DFT results

When W3ReSe2Te6 [Pm, No. 6] is calculated with r²SCAN+D3(BJ), the mean distance from the Re site to its 8 nearest neighbours is 2.728 Å.